Calculated properties

According to DFT (LDA), a sheet of SnGeSTe (Pm) (1 layer) has a heat of formation of -0.2 eV/atom.

At the DFT-HSE06 level, the (11-20) facet of LaNiSi2 (No. 166) (5.9 Å film) (remark: doubtful) shows a near-Fermi-level density of states (DOS, window half-width ≈ 0.2 eV) of 0.399 states/eV per atom.

According to vdW-DF2, the (100) facet of BaVAs2O8 (No. 12) (12.3 Å film) has a near-Fermi-level density of states (DOS, window half-width ≈ 0.2 eV) of 0.157 states/eV per atom, a spin polarisation near the Fermi level of -86.58 % and a maximum local spin moment of 0.153 μB.

According to DFT-r2SCAN, the (010) facet of BaAg (No. 62) (9.7 Å film) has a surface energy per unit area of 0.5 J m⁻².

According to DFT-HSE06, Ta3MoGa2C2 (No. 156) (remark: doubtful: it includes the strain energy of another functional's geometry) has a heat of formation of -0.5 eV/atom.

According to PET-OMat-S (machine-learned potential), a neutral lead monovacancy in PbRu2ZrO6 (No. 146) (40-atom cell, from the pure elements) has a formation energy E_f of 0.5 eV.

At the OFR2 level, RhPd3 (I4/mmm) shows a near-Fermi-level density of states (DOS, window half-width ≈ 0.2 eV) of 1.660 states/eV per atom, a Fermi velocity averaged over the Fermi surface of 2.827 10⁵ m/s, a spin polarisation near the Fermi level of 4.19 % and a maximum local spin moment of 0.713 μB.

At the DFT-HSE06 level, Ti6In2N (No. 123) shows a near-Fermi-level density of states (DOS, window half-width ≈ 0.4 eV) of 0.781 states/eV per atom.

According to BEEF-vdW, V2MoAl (No. 40) has a mean atomic volume of 14 Å³ per atom.

At the DFT-HSE06 level, the (100) facet of CdZn4S4Se (No. 119) (7.8 Å film) shows a theoretical minimum direct band gap of 3.023 eV.

According to DFT-r2SCAN, FrMnBr3 (No. 194) (remark: not the ground state; doubtful) has a mh* (harmonic average over directions) of 1.286 m_e.

According to DFT-PBEsol, the (11-20) surface of Ir2Cu3Al3 (P3m1) (4.2 Å film) has a near-Fermi-level density of states (DOS, window half-width ≈ 0.2 eV) of 0.516 states/eV per atom.

At the rev-vdW-DF2 level, C substituting for N (next to 2 Ga and 4 Sc) in Sc2InGaN4 (Pmmm) (1 in 16) (remark: doubtful: it includes the strain energy of another functional's geometry) shows a substitutional energy of 3.9 eV.

According to DFT-PBEsol, the (001) facet of Y4PdNi (No. 15) (10.2 Å film) has a near-Fermi-level density of states (DOS, window half-width ≈ 0.2 eV) of 1.183 states/eV per atom.

According to DFT-r2SCAN, Rh3Al2Pt22 (P1) (far pair) has a near-Fermi-level density of states (DOS, window half-width ≈ 0.4 eV) of 1.158 states/eV per atom.

According to DFT-PBEsol, the (110) facet of Pt5Ni4Cu (No. 123) (5.7 Å film) has a net magnetic moment μ of 0.4 μB per atom.